Calculated properties

Compound, System, Theory, Remark, Result
non-crystalline In-Zn oxide of metal composition In:Zn = 1:5, "Zn atom (bonded to 4 O; 3.78 Å from the defect) at interstitial H (charge -1; as a hydroxyl; nearest metals Zn at 2.3 Å, Zn at 2.5 Å, Zn at 2.5 Å, Zn at 2.5 Å and In at 2.8 Å)", r²SCAN, "not checked against measurements; a learned potential made the glass; it may ionize in a larger cell; metals trap two of the electrons, and in HSE06 such forms are almost never as stable as charge +1; includes a lasting rearrangement of the glass; without the cell's charged background, about 0.2 eV higher per unit of positive charge; with the core hole its sign may differ", "initial-state Zn 1s binding energy relative to the average for zinc in the defect-free film -0.07 eV; initial-state contribution to the Zn 1s binding energy shift, referenced to the same atom with no defect present 0.24 eV"
Cl on N's site beside a vacancy of N in free-standing monolayer h-BN, -, r2SCAN+rVV10, such values missed their lab check, "ε(+2/+1) − Ev -1.84 eV; Fermi-level position of the +2/+1 charge-state transition, with the vacuum level as zero -7.88 eV; ε(+1/0) − Ev 0.80 eV; Fermi-level position of the +1/0 charge-state transition, with the vacuum level as zero -5.24 eV; ε(0/-1) − Ev 3.17 eV; Fermi-level position of the 0/-1 charge-state transition, with the vacuum level as zero -2.88 eV"
gaseous TaFCl, name: chlorofluorotantalum, binary-encounter-Bethe (BEB) theory on G0W0 levels//ωB97X-D3(BJ), not checked against measurements; a ground state's spin is unsure, ⟨σ_ion v⟩ for Maxwellian electrons at kT_e = 2 eV 5.6e-16 m³/s; ⟨σ_ion v⟩ for Maxwellian electrons at kT_e = 3 eV 3.5e-15 m³/s; ⟨σ_ion v⟩ for Maxwellian electrons at kT_e = 5 eV 1.8e-14 m³/s; ⟨σ_ion v⟩ for Maxwellian electrons at kT_e = 10 eV 8e-14 m³/s
non-crystalline Ga-Zn oxide of metal composition Ga:Zn = 1:5, "Zn atom (bonded to 4 O; 3.43 Å from the defect) at an O vacancy (charge 0; the missing O was bonded to 1 Ga and 2 Zn; nearest metals Zn at 1.6 Å, Zn at 1.6 Å, Ga at 1.6 Å, Zn at 3.2 Å and Zn at 3.4 Å)", r²SCAN, not checked against measurements; a learned potential made the glass; with the core hole its sign may differ, "initial-state Zn 1s binding energy relative to the average for zinc in the defect-free film -0.26 eV; initial-state contribution to the Zn 1s binding energy shift, referenced to the same atom with no defect present 0.01 eV"
amorphous SiO2 with 4.1 F per nm², "etch step (*O)2SiF2 + Cl(g) → (*O)SiClF2 + *O• (Cl• breaking the Si-O back bond, from the Si side; once the site has reacted with 1 HF), at a site where one Si atom starts bonded to F at 1.56, F at 1.57, O at 1.60, O at 1.60 Å, 1.45 nm² cell", RPBE//r2SCAN+rVV10, "not checked against measurements; one patch of a glass that a learned potential made; one site of one small amorphous model; the surface is metastable, as it has a lower form; without the halogen atom's spin-orbit coupling", adsorption energy before reaction (negative if bound) 0.08 eV
pristine monoclinic ZrO2(001), "etch step F2(g) → 2 F (each on 2 Zr), with the surface's Zr-O and O-O formed, and Zr-O parted (F2 breaking its F-F bond), 1.07 nm² cell", HSE06-D3(BJ)//r2SCAN+rVV10, "not checked against measurements; other bonds change too; the surface is metastable, as it has a lower form", energy change from the separated reactants to the product -6.06 eV
antiparallel bilayer of GaSe-type AlS on HfS2 midway between AbC AccA and AbC BaaB stacking, "sites lettered from the bottom, anions in capitals, strained to a common lattice", r2SCAN+rVV10, not checked against measurements, energy relative to AbC AccA stacking 16.64 meV per unit cell; vertical distance between the nearest atomic planes of adjacent layers 3.245 Å; electrostatic potential difference (vacuum above minus vacuum below) 49.5 mV
interstitial O atom in the vicinity of the a-HfO2/a-In2O3 interface, "5.0 Å into the amorphous In2O3 from interface 2, bonded to 2 In + 1 O at charge +2, bonded to 3 In at charge -2", TASK, one site in one model; a metastable level in HSE06; the glass itself may hold the carrier; the defect moves or rebonds away from this site; its depth differs with its charge; the same calculation in HSE06 missed its lab check, Fermi level above the amorphous In2O3 VBM at which charge states +2 and +1 have equal formation energy 0.90 eV